Crystal & Symmetry & System & Method & Remark & Result \\
\hline
SnSi6CGe6 & P1 & neutral Ge vacancy (site 6 of 6), 28-atom cell & rMS-RPBEl & - & density of states within about 0.4 eV of the Fermi level 0.186 states/eV per atom \\
Rh1 Te1 Y1 & F-43m, cubic & - & mBEEF & - & volume 22.5 Å³/atom \\
Au5Ag5Sn2 & C2/m & Pd substituting for Au (next to 7 Ag, 3 Au and 2 Sn), 1 in 15 & hybrid DFT (HSE06) & - & density of states within about 0.4 eV of the Fermi level 0.252 states/eV per atom \\
Ag1 Al6 Cu1 Ni2 & P3m1, trigonal & - & hybrid DFT (HSE06) & - & computed band gap 0.00 eV \\
Ni8 W1 & I4/mmm, tetragonal & (001) facet, 7.1-Å-thick slab & DFT (r2SCAN) & - & mean distance to the nearest neighbour 2.436 Å; distance between the film's outermost nuclei 5.257 Å; shortest distance between two atoms 2.429 Å \\
ordered In0.5Al0.5P0.5Sb0.5 & Cc, monoclinic & (010) facet, 4.2-Å-thick slab & PET-OMat-S (machine-learned potential) & - & surface energy 0.42 J/m2 \\
C6 Hf5 Nb4 & P1, triclinic & - & SCAN+rVV10 & doubtful: it includes the strain energy of another functional's geometry & formation energy -0.82 eV/atom \\
Au1 Pd1 Pt4 & P4/mmm, tetragonal & neutral antisite Pt on the Au sublattice (PtAu), cell size N_atoms = 24 & DFT (r2SCAN) & - & density of states within about 0.4 eV of the Fermi level 1.326 states/eV per atom \\
In1 O3 Sc1 & R3m, rhombohedral & (11-20) facet, 5.1-Å-thick slab & DFT-PBEsol & - & ionization potential 5.99 eV \\
Bi1 Ir1 O8 Sc2 & Cmmm, orthorhombic & neutral antisite Ir on the Sc sublattice (IrSc), pure-element reservoirs, 24-atom supercell & TM & not the ground state; doubtful: it includes the strain energy of another functional's geometry & formation energy 7.19 eV \\
Np1 Sb2 Y1 & P4/mmm, tetragonal & - & PBEsol+SOC & - & magnetic moment 0.86 μB/atom \\
S2 Se4 Sn2 Zr1 & Cm, monoclinic & ultrathin sheet, 2-layer-thick film & HSE06+D3 & - & cleavage energy 0.22 J/m2 \\
CsRbSb2S4 & C2 & - & PET-OMat-S+D3(BJ) (machine-learned potential) & without LO-TO splitting & highest zone-center phonon 332 cm-1 \\
ordered In0.2Al0.8As0.6Sb0.4 & Cm, monoclinic & (010) facet, 4.2-Å-thick slab & hybrid DFT (HSE06) & - & mean distance to the nearest neighbour 2.467 Å; distance between the film's outermost nuclei 3.277 Å; shortest distance between two atoms 2.390 Å \\
ordered Sn0.6Ge0.4 & C2, monoclinic & As at the Sn position (AsSn) (site 1 of 6), substitution level 1/18 & DFT (r2SCAN) & - & substitution energy 0.24 eV \\
Ba2AgSbO6 & I4/m & (100) surface, 8.4 Å film & hybrid DFT (HSE06) & - & electron affinity 5.04 eV \\
Sc2Ir6B & Fm-3m & (111) surface, 13.8 Å film & hybrid DFT (HSE06) & - & density of states within about 0.2 eV of the Fermi level 0.522 states/eV per atom \\
S2 Ta1 Te2 W1 & P-6m2, hexagonal & - & HSE12 & - & density of states within about 0.4 eV of the Fermi level 0.496 states/eV per atom \\
Cl2 F12 Pb7 & P-6, hexagonal & neutral Pb monovacancy (VPb) (next to 7 F), pure-element reservoirs, 42-atom supercell & SevenNet-l3i5 (machine-learned potential) & - & formation energy 5.46 eV \\
Bi2 Cu1 Ti4 & I4/mcm, tetragonal & - & DFT (LDA) & - & density of states within about 0.4 eV of the Fermi level 1.279 states/eV per atom \\
Ca1 Cu1 Sb1 & P63/mmc, hexagonal & - & DFT-PBEsol & - & density of states within about 0.4 eV of the Fermi level 0.182 states/eV per atom \\
YCo2Ga2 & I4/mmm & - & DFT (r2SCAN) & - & formation energy -0.37 eV/atom \\
Mg1 Ni1 Rh2 & I-4m2, tetragonal & (100) facet, 5.6-Å-thick slab & DFT (r2SCAN) & - & surface energy 2.00 J/m2 \\
Pt1 Ta1 & P4/nmm, tetragonal & (110) facet, 7.1-Å-thick slab & DFT (r2SCAN) & - & surface energy 2.14 J/m2 \\